Within r²SCAN, GeSi7O16 (Immm) is found to have a shear modulus G of 214 GPa and a modulus of elasticity of 518 GPa.